Density: theory against experiment

phenakite (Be2SiO4)
- calculated, PBEsol: 2.95 g/cm³
- calculated, r²SCAN: 2.97 g/cm³
- calculated, r2SCAN0: 3.02 g/cm³
- calculated, HSE06: 2.97 g/cm³
- calculated, r2SCAN+rVV10: 2.98 g/cm³
- experiment: 2.96 g/cm³ (phenacite, 298 K, X-ray diffraction)
- experiment: 2.98 g/cm³ (phenakite, 298 K)

GaCl2 (Pnna)
- calculated, r²SCAN: 2.81 g/cm³
- calculated, HSE06+D3: 2.86 g/cm³
- calculated, r2SCAN+rVV10: 2.96 g/cm³
- calculated, HSE06: 2.54 g/cm³
- calculated, PBEsol: 2.937 g/cm³
- experiment: 2.74 g/cm³ (orthorhombic, 298 K)
- experiment: 2.7 g/cm³

CsMnCl3·2H2O (Pcca)
- calculated, r2SCAN+U: 2.89 g/cm³
- experiment: 2.84 g/cm³ (293 K, flotation)
- experiment: 2.89 g/cm³ (X-ray density)

CoAsS (Pca21)
- calculated, PBE: 6.34 g/cm³
- calculated, HSE06: 6.462 g/cm³
- calculated, r²SCAN: 6.41 g/cm³
- calculated, r2SCAN+rVV10: 6.47 g/cm³
- experiment: 6.33 g/cm³ (cobaltite, from specific gravity)
- experiment: 6.3 g/cm³ (cobaltite)

gamma-CuBr (F-43m)
- calculated, r2SCAN+D4: 5.35 g/cm³
- calculated, PBEsol: 5.458 g/cm³
- calculated, HSE06: 5.053 g/cm³
- calculated, PBE: 5.077 g/cm³
- calculated, r²SCAN: 5.27 g/cm³
- experiment: 5.169 g/cm³ (zincblende, single crystal, 300 K, X-ray density)
- experiment: 5.05 g/cm³

LiCo6Ge6 (P6/mmm)
- calculated, r²SCAN: 8.06 g/cm³
- calculated, PBEsol: 8.149 g/cm³
- calculated, PBE: 7.82 g/cm³
- experiment: 7.67 g/cm³

hexagonal Y(OH)3 (P63/m)
- calculated, PBEsol: 3.965 g/cm³
- calculated, HSE06: 3.85 g/cm³
- calculated, r2SCAN+rVV10: 3.91 g/cm³
- calculated, r²SCAN: 3.85 g/cm³
- calculated, PBE: 3.753 g/cm³
- experiment: 3.81 g/cm³ (hexagonal)
- experiment: 3.9 g/cm³

Ca2Hf7O16 (R-3)
- calculated, PBE0: 8.63 g/cm³
- calculated, r2SCAN+rVV10: 8.71 g/cm³
- calculated, r²SCAN: 8.64 g/cm³
- calculated, HSE06: 8.63 g/cm³
- experiment: 8.346 g/cm³ (powder)

LiSr4B3N6 (Im-3m)
- calculated, PBE: 3.76 g/cm³
- calculated, r2SCAN+rVV10: 3.86 g/cm³
- calculated, HSE06: 3.806 g/cm³
- calculated, PBEsol: 3.91 g/cm³
- calculated, r²SCAN: 3.81 g/cm³
- experiment: 3.797 g/cm³ (cubic, X-ray density)

Re2P (Pnma)
- calculated, PBE: 16.11 g/cm³
- calculated, r²SCAN: 16.37 g/cm³
- experiment: 16.4 g/cm³ (C23 type, X-ray density, X-ray powder diffraction)

NbS2 (R3m)
- calculated, PBE: 3.92 g/cm³
- experiment: 4.4 g/cm³ (rhombohedral, 298 K)
- experiment: 4.54 g/cm³

alpha-Pa
- calculated, PBEsol: 16.38 g/cm³
- calculated, r²SCAN: 15.67 g/cm³
- experiment: 15.37 g/cm³ (alpha, body-centred tetragonal)

berlinite AlPO4 (P3221)
- calculated, PBE: 2.453 g/cm³
- experiment: 2.57 g/cm³ (berlinite)
- experiment: 2.566 g/cm³ (trigonal, 293 K)

Th3P4-type Sm3S4
- calculated, PBEsol: 6.525 g/cm³
- calculated, r²SCAN: 6.31 g/cm³
- experiment: 6.14 g/cm³
- experiment: 6.11 g/cm³ (pycnometry)

Li2O (Fm-3m)
- calculated, PBEsol: 2.058 g/cm³
- calculated, PBE0: 2.08 g/cm³
- calculated, HSE06: 2.084 g/cm³
- calculated, PBE: 2.004 g/cm³
- calculated, r²SCAN: 2.08 g/cm³
- experiment: 2013 kg/m³, or 2.013 g/cm³ (298 K)
- experiment: 2.01 g/cm³ (fluorite, X-ray)
- experiment: 2 g/cm³ (293 K)
- experiment: 2.02 g/cm³

Sm2O3 (Ia-3)
- calculated, HSE06: 7.11 g/cm³
- calculated, r²SCAN: 7.09 g/cm³
- calculated, PBEsol: 7.22 g/cm³
- experiment: 7310 kg/m³, or 7.31 g/cm³ (cubic)